Task: estimate the r2SCAN meta-GGA result for YInB2N4 (Cm, No. 8).
Answer: average volume per atom 12.4 Å³ per atom